Computed values

clean Pt(111), one impact of a neutral 6.8 eV Xe atom, target at 0 K, bombarded at 45° to the normal, line of incidence 1.17 and 1.94 Å from two Pt atoms in the top surface plane, depth zero at the highest host atom, negative on the vacuum side
functional: r2SCAN molecular dynamics
remark: one trajectory, not a mean
depth of the projectile (at 1.3 fs): -4.24 Å
depth of the projectile (at 24 fs): -3.72 Å
depth of the projectile (at 44.4 fs): -3.26 Å
depth of the projectile (at 64.9 fs): -2.80 Å
depth of the projectile (at 85.9 fs): -2.35 Å
depth of the projectile (at 108.7 fs): -1.96 Å

clean W(100), one impact of a neutral 15 eV He atom, normal incidence, impact parameters 1.18 and 1.79 Å to two top-layer W atoms, slab at 0 K, depth measured from the topmost host atom, positive inward
functional: r2SCAN molecular dynamics
remark: one trajectory, not a mean
depth of the projectile (at 13.7 fs): -0.12 Å
depth of the projectile (at 17.1 fs): 0.33 Å
depth of the projectile (at 27.6 fs): 0.23 Å
depth of the projectile (at 36.9 fs): -0.85 Å
depth of the projectile (at 42.3 fs): -1.99 Å
depth of the projectile (at 49.9 fs): -3.74 Å

clean Si(100) surface with the p(2×2) buckled-dimer reconstruction, one impact of a neutral 12 eV H atom, incident along the normal, aimed at a point 0.1 Å from the middle of the widest gap between the top atoms, on a line that passes 2.00 Å from Si 1.4 Å below the top and 0.10 Å from Si 2.7 Å below the top, slab at 0 K, depths below the host's highest atom, negative above it
functional: r2SCAN molecular dynamics
remark: one trajectory, not a mean
depth of the projectile (at 7.9 fs): 1.43 Å
depth of the projectile (at 9.2 fs): 0.83 Å
depth of the projectile (at 12 fs): -0.36 Å
depth of the projectile (at 13.4 fs): -0.96 Å
depth of the projectile (at 14.8 fs): -1.55 Å
depth of the projectile (at 17.7 fs): -2.71 Å